| compound | system | method | remark | result |
|---|---|---|---|---|
| isolated neutral Na–La atom pair | most stable electronic state found, E = 0 for the dissociated atoms | scalar-relativistic PBE0 | not checked against measurements | E$_{int}$ at R = 1.1 Å 72.06 eV; E$_{int}$ at R = 1.2 Å 51.56 eV; E$_{int}$ at R = 1.3 Å 37.50 eV; E$_{int}$ at R = 1.4 Å 27.39 eV; E$_{int}$ at R = 1.5 Å 19.89 eV; E$_{int}$ at R = 1.6 Å 14.25 eV |
| Al self-interstitial migration along the CsCl-type NiAl Σ3[1$\bar{1}$0](112) STGB | - | RPBE | not checked against measurements; a path might leave an antisite behind | barrier height for diffusive migration along [11$\bar{1}$] 0.96 eV |
| SiO$_2$ glass with six Si atoms per OH group (represented by Si$_{36}$O$_{75}$H$_6$) | reaction Si-O + HCl → Si-Cl + H-O of one molecule with one Si-O bond, scission of a representative 1.59 Å bond, with 4 O around the attacked silicon and 2 Si subtending 172° at the leaving oxygen | rev-vdW-DF2 on r2SCAN+rVV10 geometries | the same calculation in r2SCAN+rVV10 missed its lab check on reaction energies; the glass is a bond-switching model; the attacked bond doesn't fully break | energy of reaction from the separated gas molecule and glass, negative when energetically favored 1.04 eV |
| surface step CH$_2$CCH$_2$* + O* → CH$_2$CCH* + OH* on the (10$\bar{1}$1) face of ruthenium | - | harmonic transition-state theory on optB88-vdW//rev-vdW-DF2 | the same calculation in rev-vdW-DF2 missed its lab check on barriers | log10 of the site-normalized forward rate constant in s⁻¹ at unit coverages, 200 °C 1.1; log10 of the site-normalized forward rate constant in s⁻¹ at unit coverages, 300 °C 3.2; log10 of the site-normalized forward rate constant in s⁻¹ at unit coverages, 400 °C 4.7; log10 of the reverse reaction rate per site in s⁻¹ at unit coverages and 300 °C 3.7 |
| gas-phase reaction TiCp2(OiPr)2 → TiCp2H(OiPr) + Me2CO | - | ωB97M-V//PBE0-D3(BJ) | not checked against measurements | enthalpy of reaction at 298 K 116.4 kJ mol⁻¹; Δ$_r$G (298 K, 1 bar) 56 kJ mol⁻¹; Δ$_r$G (500 K, 1 bar) 15 kJ mol⁻¹; Δ$_r$G (700 K, 1 bar) -26 kJ mol⁻¹ |
| gaseous SiEt | - | PBE0-D3(BJ) | - | r(Si-C) between the central atom and the ligand 1.890 angstrom; partial charge on the central Si from IAO population analysis 0.26 e; Q$_{Bader}$ of the central Si 0.72 e |
| Si0.5Ge0.5(100)-(2×1), with one Cl on each dimer atom, after adsorbing 1.6 O per nm² | reaction H2O(g) → O(surface) + H2(g), 1.23 nm² cell | rev-vdW-DF2//r2SCAN+rVV10 | r2SCAN+rVV10 missed its lab check on metals; a rebuilt layer, which a real surface needn't reach; one random arrangement of the alloy | mean ΔE$_{rxn}$ from zero up to this coverage -1.09 eV |
| GeH$_4$ precursor or reactant on a fluorinated hexagonal wurtzite ZnO(10$\bar{1}$0) surface with 11.9 fluorine atoms per nm² | molecularly adsorbed at 0.75 per nm² | HSE06-D3//r2SCAN+rVV10 | not checked against measurements; the surface is metastable, as it has a lower form | binding energy to the surface (negative if bound) -0.35 eV |
| (Al, Si)-codoped Hf$_{0.5}$Zr$_{0.5}$O$_2$ in the antipolar Pbca structure (6.25% and 3.12% cation substitution, respectively, with compensating vacancies at 1.56% of O sites) | zero stress, one Zr$_{15}$Hf$_{14}$Al$_2$SiO$_{63}$ special quasirandom structure (SQS) | r2SCAN | not checked against measurements | shortest pseudocubic lattice parameter 5.023 angstrom; intermediate-length cell edge in the pseudocubic setting 5.063 angstrom; longest cell edge in the pseudocubic setting 5.193 angstrom |
| H-terminated Si(100)-(2×1), one H per surface dimer atom | reaction Si-H* + HfCl4 → Si-Cl* + HfHCl3, cell footprint 1.18 nm², gas pressure set to 10 Pa | transition-state theory on ωB97M-V//r2SCAN+rVV10 | r2SCAN+rVV10 missed its lab check on sticking probabilities | common logarithm of the net per-site reaction rate in s⁻¹ at 150 °C, competition from other reactions ignored -9.3; common logarithm of the net per-site reaction rate in s⁻¹ at 250 °C, competition from other reactions ignored -7.6; common logarithm of the net per-site reaction rate in s⁻¹ at 350 °C, competition from other reactions ignored -6.4; common logarithm of the net per-site reaction rate in s⁻¹ at 450 °C, competition from other reactions ignored -5.5 |
| SiCl$_4$(ads) on bare α-phase Al$_2$O$_3$(0001) | molecularly adsorbed at 0.73 per nm² | RPA@PBEsol//r2SCAN+rVV10 | not checked against measurements; at best metastable, as a reacted form is lower in r2SCAN+rVV10 | binding energy to the surface (negative if bound) -0.49 eV |
| three-coordinated Si bonded to one Ge, one O and one Si near the interface of HfO$_2$/SiO$_2$ on Si$_{0.75}$Ge$_{0.25}$(001) biaxially strained to Si | 0.6 Å into the Si0.75Ge0.25 from interface 1, the upper (001) face of Si0.75Ge0.25 against SiO2, total charge 0, reaction: Si-H + NH3 → Si-NH2 + H2 | r2SCAN+rVV10 | one path at one site in one model; an end point may not be fully relaxed; the products have a lower arrangement; not checked against measurements | final-state energy E$_{FS}$ measured from the neutral passivated site and gas-phase NH$_3$ at infinite separation 0.58 eV |